Computed values

Q: What does LDA give for GeC$_{2}$Sn$_{3}$Si$_{2}$ (space group P1, triclinic) (remark: doubtful: it includes the strain energy of another functional's geometry)?
A: The ΔH$_{mix}$ relative to Ge$_{3}$Sn$_{3}$Si$_{2}$ (Cm) and C$_{3}$Sn$_{3}$Si$_{2}$ (Cm) is 22.75 meV per atom.